Computed values

KFe2S3 in Cmcm by DFT (LDA) (remark: doubtful) => mean density of states in a window of roughly ±0.4 eV centred on EF 0.577 states/eV per atom
Bi5Si3 in Pm-3m by DFT-PBE (remark: doubtful) => mean density of states in a window of roughly ±0.4 eV centred on EF 0.508 states/eV per atom
MgSnSb2 in R3m, No. 160, Cu_Mg defect, x_Cu = 25% by rSCAN => mean density of states in a window of roughly ±0.4 eV centred on EF 0.253 states/eV per atom
rock-salt AlAs, Si_Al defect, substituted fraction x = 1/16 by r2SCAN+SOC => mean density of states in a window of roughly ±0.4 eV centred on EF 0.320 states/eV per atom
C2Si3 in Cm, No. 8, B_Si defect (site 2 of 6), x_B = 4.17% by PBEsol+D3(BJ) => mean density of states in a window of roughly ±0.4 eV centred on EF 0.077 states/eV per atom
NiCoIrSi6 in Imm2, No. 44 by DFT-PBE => mean density of states in a window of roughly ±0.4 eV centred on EF 0.255 states/eV per atom
Sc7Cl10 in C2/m, No. 12, neutral H_i defect, 51 atoms per supercell by vdW-DF-C09 => mean density of states in a window of roughly ±0.4 eV centred on EF 0.492 states/eV per atom
Zr4Co7Si6 in Im-3m, No. 229, Sn_Si defect, x_Sn = 8.33% by DFT-PBEsol => mean density of states in a window of roughly ±0.4 eV centred on EF 0.407 states/eV per atom
TiZrS2Se2 in P-3m1, neutral O interstitial, 24-atom cell by DFT (LDA) => mean density of states in a window of roughly ±0.4 eV centred on EF 0.351 states/eV per atom
TiMo3S4Se4 in Pmm2, No. 25 by rev-vdW-DF2 => mean density of states in a window of roughly ±0.4 eV centred on EF 0.359 states/eV per atom
ThSc3As4 in Pm-3m, No. 221, Sn_As defect (next to 6 Sc), x_Sn = 6.25% by r2SCAN+SOC => mean density of states in a window of roughly ±0.4 eV centred on EF 0.263 states/eV per atom
rock-salt LaAs in Fm-3m, No. 225 by rSCAN => mean density of states in a window of roughly ±0.4 eV centred on EF 0.090 states/eV per atom
rock-salt ScP in Fm-3m by PW91 (remark: doubtful) => mean density of states in a window of roughly ±0.4 eV centred on EF 0.134 states/eV per atom
Co3PtSi4 in R3 by TPSS => mean density of states in a window of roughly ±0.4 eV centred on EF 0.351 states/eV per atom
Sn2Si3C4Ge in P3m1, No. 156, neutral Vac_C defect (next to 3 Si and 1 Sn), 40 atoms per supercell by DFT-PBE => mean density of states in a window of roughly ±0.4 eV centred on EF 0.146 states/eV per atom
t-PtBi2, In_Bi defect (site 2 of 3), substituted fraction x = 1/18 by DFT-PBEsol => mean density of states in a window of roughly ±0.4 eV centred on EF 0.417 states/eV per atom
TiTaNbC3 in P2/m, No. 10 by optB88-vdW => mean density of states in a window of roughly ±0.4 eV centred on EF 0.327 states/eV per atom
SnGe5 in P3m1, No. 156, In_Sn defect, substituted fraction x = 1/4 by LAK => mean density of states in a window of roughly ±0.4 eV centred on EF 0.106 states/eV per atom
SiC in P63/mmc, neutral Si vacancy, 48-atom cell by DFT-PBE (remark: doubtful) => mean density of states in a window of roughly ±0.4 eV centred on EF 0.223 states/eV per atom
NbWS4 in P-6m2, No. 187, Sb_S defect (next to 3 Nb), x_Sb = 6.25% by TPSS => mean density of states in a window of roughly ±0.4 eV centred on EF 0.326 states/eV per atom
PdNiTe2Se2 in P2/m, Pb substituting for Pd, 1 in 4 by DFT-PBEsol (remark: doubtful) => mean density of states in a window of roughly ±0.4 eV centred on EF 0.553 states/eV per atom
Hf3Zr4ON6 in P1, No. 1, distant pair by DFT-PBE => mean density of states in a window of roughly ±0.4 eV centred on EF 0.331 states/eV per atom
Ag3Cu3In2 in Pmm2, No. 25, Cd_In defect (site 2 of 2), x_Cd = 12.5% by DFT-PBEsol => mean density of states in a window of roughly ±0.4 eV centred on EF 0.262 states/eV per atom
TaNbN2 in Pmm2, No. 25, Sb_Ta defect, doped with 25% Sb, biaxially strained by -1% in the (010) plane ({11-20} in parent hexagonal indices) by LAK => mean density of states in a window of roughly ±0.4 eV centred on EF 0.079 states/eV per atom